Relaxed structures from a DFT study of OH adsorbed on bare β-Si3N4(10-10)

They can include metastable forms and reference structures, such as a clean host or a free molecule. Learned potentials proposed many of the starting structures, and made any amorphous part.

A slab (H13N48OSi36, net moment 1 μB), relaxed in r2SCAN+rVV10 with the first 48 atoms held:
98
Lattice="11.5584 0 0 -1.5723 11.451 0 0 0 23" pbc="T T F"
H 10.957 0.417 5
H 8.768 2.325 5
H 6.58 4.234 5
H 4.391 6.143 5
H 2.203 8.051 5
H 0.014 9.96 5
H 4.838 0.961 6.159
H 2.649 2.869 6.159
H 0.461 4.778 6.159
H 9.831 6.686 6.159
H 7.642 8.595 6.159
H 5.454 10.504 6.159
Si 10.872 0.317 6.477
Si 8.683 2.225 6.477
Si 6.495 4.134 6.477
Si 4.306 6.042 6.477
Si 2.118 7.951 6.477
Si -0.071 9.859 6.477
N 5.232 0.477 6.955
N 9.247 0.663 6.975
N 3.044 2.386 6.955
N 7.058 2.571 6.975
N 0.855 4.294 6.955
N 4.87 4.48 6.975
N 10.225 6.203 6.955
N 2.681 6.388 6.975
N 8.037 8.111 6.955
N 0.493 8.297 6.975
N 5.848 10.02 6.955
N 9.863 10.205 6.975
N 0.355 1.511 7.179
N 9.725 3.42 7.179
N 7.536 5.328 7.179
N 5.348 7.237 7.179
N 3.159 9.145 7.179
N 0.971 11.054 7.179
Si 1.998 1.187 7.629
Si -0.191 3.095 7.629
Si 9.18 5.003 7.629
Si 6.991 6.912 7.629
Si 4.803 8.82 7.629
Si 2.614 10.729 7.629
Si 6.138 1.516 7.997
Si 3.95 3.425 7.997
Si 1.761 5.333 7.997
Si -0.427 7.242 7.997
Si 8.943 9.15 7.997
Si 6.754 11.059 7.997
N 7.282 0.623 8.915
N 5.058 2.509 8.916
N 2.886 4.418 8.926
N 0.687 6.324 8.928
N 10.069 8.228 8.915
N 7.895 10.17 8.914
N 4.951 8.962 9.348
N -0.057 3.224 9.36
N 7.09 7.028 9.37
N 2.745 10.822 9.369
N 1.973 1.119 9.459
N 9.139 4.954 9.457
Si 6.127 8.161 10.345
Si 3.994 10.021 10.344
Si 3.442 0.5 10.385
Si 1.167 2.48 10.377
Si 10.593 4.34 10.375
Si 8.325 6.32 10.385
Si 7.344 0.708 10.657
Si 5.187 2.619 10.663
Si 2.964 4.544 10.691
Si 0.814 6.415 10.694
Si 10.168 8.36 10.66
Si 7.983 10.234 10.655
N 6.93 2.417 10.923
Si 8.025 3.677 10.865
N 9.734 10.057 10.919
Si -0.713 11.303 10.857
N 4.687 4.265 11.046
N 0.308 8.083 11.046
N 9.048 0.431 11.067
N 2.497 6.176 11.076
N 0.174 1.32 11.335
Si 10.114 1.641 11.307
N 9.576 3.2 11.333
N 7.355 5.149 11.342
Si 5.735 5.505 11.254
N 5.152 7.042 11.337
N 3.009 8.909 11.335
Si 1.406 9.279 11.253
N 0.835 10.835 11.338
N 4.284 1.467 11.385
N 2.061 3.37 11.381
N -0.216 5.351 11.384
N 9.162 7.295 11.383
N 7.004 9.125 11.368
N 4.83 11.017 11.367
Si 3.506 7.318 11.825
O 3.371 7.159 13.436
H 3.896 7.745 13.988

A slab (H13N48OSi36, net moment 1 μB), relaxed in r2SCAN+rVV10 with the first 48 atoms held:
98
Lattice="11.5584 0 0 -1.5723 11.451 0 0 0 23" pbc="T T F"
H 10.957 0.417 5
H 8.768 2.325 5
H 6.58 4.234 5
H 4.391 6.143 5
H 2.203 8.051 5
H 0.014 9.96 5
H 4.838 0.961 6.159
H 2.649 2.869 6.159
H 0.461 4.778 6.159
H 9.831 6.686 6.159
H 7.642 8.595 6.159
H 5.454 10.504 6.159
Si 10.872 0.317 6.477
Si 8.683 2.225 6.477
Si 6.495 4.134 6.477
Si 4.306 6.042 6.477
Si 2.118 7.951 6.477
Si -0.071 9.859 6.477
N 5.232 0.477 6.955
N 9.247 0.663 6.975
N 3.044 2.386 6.955
N 7.058 2.571 6.975
N 0.855 4.294 6.955
N 4.87 4.48 6.975
N 10.225 6.203 6.955
N 2.681 6.388 6.975
N 8.037 8.111 6.955
N 0.493 8.297 6.975
N 5.848 10.02 6.955
N 9.863 10.205 6.975
N 0.355 1.511 7.179
N 9.725 3.42 7.179
N 7.536 5.328 7.179
N 5.348 7.237 7.179
N 3.159 9.145 7.179
N 0.971 11.054 7.179
Si 1.998 1.187 7.629
Si -0.191 3.095 7.629
Si 9.18 5.003 7.629
Si 6.991 6.912 7.629
Si 4.803 8.82 7.629
Si 2.614 10.729 7.629
Si 6.138 1.516 7.997
Si 3.95 3.425 7.997
Si 1.761 5.333 7.997
Si -0.427 7.242 7.997
Si 8.943 9.15 7.997
Si 6.754 11.059 7.997
N 7.281 0.615 8.916
N 5.079 2.531 8.917
N 2.893 4.429 8.933
N 0.679 6.319 8.93
N 10.063 8.227 8.928
N 7.883 10.154 8.933
N 2.753 10.86 9.342
N 2.091 1.241 9.385
N -0.059 3.19 9.363
N 7.091 7.032 9.364
N 4.869 8.897 9.385
N 9.122 4.916 9.466
Si 3.371 0.462 10.346
Si 1.193 2.418 10.335
Si 6.154 8.17 10.336
Si 3.922 10.061 10.347
Si 10.606 4.308 10.383
Si 8.317 6.302 10.384
Si 7.329 0.71 10.657
Si 5.179 2.584 10.657
Si 2.941 4.481 10.688
Si 0.755 6.443 10.698
Si 10.181 8.305 10.695
Si 7.939 10.201 10.688
Si 8.03 3.67 10.824
N 6.924 2.415 10.922
N 2.479 6.151 11.05
N 9.658 9.97 11.049
N 9.026 0.413 11.077
N 4.656 4.223 11.078
N 0.304 8.077 11.084
Si 3.531 7.403 11.163
Si -0.79 11.172 11.161
N 0.166 1.27 11.311
Si 10.104 1.621 11.268
N 9.57 3.179 11.327
N 7.335 5.128 11.33
Si 5.719 5.445 11.269
N 5.151 7.002 11.313
N 2.952 8.936 11.328
N 0.807 10.805 11.326
N 4.26 1.421 11.367
N 2.041 3.319 11.393
N -0.166 5.288 11.389
N 9.178 7.221 11.386
N 6.926 9.138 11.395
N 4.747 11.076 11.368
Si 1.309 9.217 11.832
O 1.189 9.076 13.445
H 1.719 9.67 13.983

A slab (H13N48OSi36, net moment 1 μB), relaxed in r2SCAN+rVV10 with the first 48 atoms held:
98
Lattice="11.5584 0 0 -1.5723 11.451 0 0 0 23" pbc="T T F"
H 10.957 0.417 5
H 8.768 2.325 5
H 6.58 4.234 5
H 4.391 6.143 5
H 2.203 8.051 5
H 0.014 9.96 5
H 4.838 0.961 6.159
H 2.649 2.869 6.159
H 0.461 4.778 6.159
H 9.831 6.686 6.159
H 7.642 8.595 6.159
H 5.454 10.504 6.159
Si 10.872 0.317 6.477
Si 8.683 2.225 6.477
Si 6.495 4.134 6.477
Si 4.306 6.042 6.477
Si 2.118 7.951 6.477
Si -0.071 9.859 6.477
N 5.232 0.477 6.955
N 9.247 0.663 6.975
N 3.044 2.386 6.955
N 7.058 2.571 6.975
N 0.855 4.294 6.955
N 4.87 4.48 6.975
N 10.225 6.203 6.955
N 2.681 6.388 6.975
N 8.037 8.111 6.955
N 0.493 8.297 6.975
N 5.848 10.02 6.955
N 9.863 10.205 6.975
N 0.355 1.511 7.179
N 9.725 3.42 7.179
N 7.536 5.328 7.179
N 5.348 7.237 7.179
N 3.159 9.145 7.179
N 0.971 11.054 7.179
Si 1.998 1.187 7.629
Si -0.191 3.095 7.629
Si 9.18 5.003 7.629
Si 6.991 6.912 7.629
Si 4.803 8.82 7.629
Si 2.614 10.729 7.629
Si 6.138 1.516 7.997
Si 3.95 3.425 7.997
Si 1.761 5.333 7.997
Si -0.427 7.242 7.997
Si 8.943 9.15 7.997
Si 6.754 11.059 7.997
N 7.282 0.615 8.915
N 5.079 2.532 8.916
N 2.894 4.431 8.932
N 0.679 6.317 8.926
N 10.061 8.226 8.925
N 7.884 10.155 8.932
N 2.75 10.857 9.343
N 2.089 1.234 9.388
N -0.056 3.192 9.364
N 7.092 7.035 9.365
N 4.864 8.896 9.388
N 9.123 4.918 9.469
Si 1.196 2.418 10.338
Si 6.154 8.174 10.338
Si 3.372 0.458 10.352
Si 10.611 4.311 10.386
Si 8.319 6.308 10.387
Si 3.919 10.062 10.352
Si 7.332 0.716 10.654
Si 5.184 2.587 10.655
Si 2.945 4.481 10.688
Si 0.758 6.442 10.69
Si 10.18 8.308 10.687
Si 7.94 10.205 10.688
Si 8.036 3.677 10.82
N 6.93 2.421 10.916
N 2.482 6.154 11.049
N 9.662 9.974 11.047
N 9.028 0.417 11.075
N 4.66 4.226 11.076
N 0.303 8.076 11.07
Si 3.533 7.409 11.169
Si -0.784 11.175 11.165
N 0.169 1.273 11.315
Si 10.107 1.625 11.27
N 9.574 3.183 11.328
N 7.339 5.132 11.332
Si 5.721 5.448 11.271
N 5.153 7.005 11.317
N 2.95 8.94 11.341
N 0.812 10.803 11.341
N 4.273 1.416 11.365
N 2.054 3.314 11.391
N -0.159 5.29 11.39
N 9.178 7.229 11.388
N 6.919 9.15 11.393
N 4.743 11.087 11.365
Si 1.307 9.213 11.842
O 1.215 9.091 13.459
H 0.613 8.432 13.814
